Computed values

Formula	Space group	System	Theory	Remark	Result
Al1 As3 Ga1 In1	Imm2, #44	under biaxial strain of -1.5% in the (100) plane	PET-OMAD-S (machine-learned potential)	-	energy relative to the unstrained structure 4.140 meV/atom; half-trace of the in-plane stress tensor (compression negative) -1.842 GPa
ScGaN2	R-3m	-	PET-OMAD-S+D3(BJ) (machine-learned potential)	-	B_0 224 GPa
La2 Lu1 O6 Sc1	P-6m2, #187	-	PBEsol	-	enthalpy of formation -3.55 eV/atom
Pt1 S2 Se2 Ti1	P3m1, #156	cell parameters taken from SnPtS2Se2	PBE+D3(BJ)	doubtful	mean density of states in a window of roughly ±0.2 eV centred on E_F 0.330 states/eV per atom